First-principles data

| formula | system | functional | remark | diffusion barrier for 10 Å of travel starting at the global-minimum site [eV] |
|---|---|---|---|---|
| additional rhodium atom in the amorphous ZrO₂ matrix | net charge +1, mean of the cells | HSE06 on r2SCAN geometries | not checked against measurements; a learned potential made the glass; a lower path may be missing | 2.61 |
| additional yttrium atom in the amorphous HfO₂ matrix | net charge +3, mean of the cells | PBEsol on r2SCAN geometries | not checked against measurements; a learned potential made the glass; a lower path may be missing; the glass settles at the lowest site, which raises the barrier | 4.66 |
| added Mn atom in organosilicate glass (SiCOH), methyl-to-silicon ratio 2:3 | net charge 0, mean of the cells | DD-PBE0 on r2SCAN geometries | not checked against measurements; the glass is a bond-switching model | 2.76 |
| an extra Ni atom in amorphous SiOCN with 11% H | charge 0, mean over cells | r2SCAN | not checked against measurements; the glass is a bond-switching model; a lower path may be missing | 2.51 |
| additional ruthenium atom in the amorphous La₂Hf₂O₇ matrix | net charge +1, mean of the cells | r2SCAN+rVV10 on r2SCAN geometries | not checked against measurements; a learned potential made the glass; a lower path may be missing | 2.23 |
| interstitial Co in OH-containing a-SiO₂ at one OH group per six Si | net charge +1, mean of the cells | DD-PBE0 on r2SCAN geometries | not checked against measurements; the glass is a bond-switching model | 0.92 |
| additional rhodium atom in the amorphous Al₂SiO₅ matrix | net charge 0, mean of the cells | PBEsol on r2SCAN geometries | not checked against measurements; a learned potential made the glass | 1.65 |
| additional nickel atom in the amorphous Al₃O₃N matrix | net charge 0, mean of the cells | r2SCAN+rVV10 on r2SCAN geometries | not checked against measurements; a learned potential made the glass; a lower path may be missing | 2.24 |
| additional molybdenum atom in the amorphous MgAl₂O₄ matrix | net charge +3, mean of the cells | r2SCAN+rVV10 on r2SCAN geometries | not checked against measurements; a learned potential made the glass | 3.33 |
| additional iridium atom in the amorphous Sc₂O₃ matrix | net charge +1, mean of the cells | r2SCAN | not checked against measurements; a learned potential made the glass; a saddle is unconfirmed; a lower path may be missing | 3.60 |
| additional yttrium atom in the amorphous LaAlO₃ matrix | net charge +3, mean of the cells | HSE06 on r2SCAN geometries | not checked against measurements; a learned potential made the glass | 3.52 |
| densified glassy SiO₂ with a single Ga interstitial | net charge +1, mean of the cells | PBEsol on r2SCAN geometries | not checked against measurements; the glass is a bond-switching model | 1.39 |
| additional ruthenium atom in the amorphous TiSi₂O₆ matrix | net charge +2, mean of the cells | DD-PBE0 on r2SCAN geometries | not checked against measurements; a learned potential made the glass; an electronic state is unsure | 2.08 |
| additional molybdenum atom in the amorphous Sc₂O₃ matrix | net charge 0, mean of the cells | r2SCAN+rVV10 on r2SCAN geometries | not checked against measurements; a learned potential made the glass; a lower path may be missing | 2.44 |
| Ge_i in a-SiBCN:H (8% H) | net charge 0, mean of the cells | PBEsol on r2SCAN geometries | not checked against measurements; the glass is a bond-switching model; the guest binds to a flaw of the glass in some cells; a lower path may be missing | 2.42 |
| additional nickel atom in the amorphous SnO₂ matrix | net charge +3, mean of the cells | DD-PBE0 on r2SCAN geometries | not checked against measurements; a learned potential made the glass; a saddle is unconfirmed; a lower path may be missing | 3.11 |
| interstitial W in a-C:H (36 at.% H) | net charge 0, mean of the cells | DD-PBE0 on r2SCAN geometries | not checked against measurements; the glass is a bond-switching model; an electronic state is unsure; a lower path may be missing; the glass settles at the lowest site, which raises the barrier | 4.82 |